(0 0 1)-oriented Sr2NF surface (No. 227), 7.9 Å slab; PBEsol; calculated lowest direct band-gap energy E_dir: 0.915 eV
Ba3In2As2P2 (Cm); r²SCAN; electron band mass: 0.34 m0
SrTaIr (P4/nmm), neutral Ir vacancy, 24-atom cell; r²SCAN; mean radial displacement of the defect's first coordination shell (positive outward): 0.004 angstrom; largest displacement of a host atom: 0.075 angstrom
ScInZnSe3 (P21/m), (100) surface, 14.6 Å film; PET-OMat-S (machine-learned potential); surface energy: 0.24 J/m^2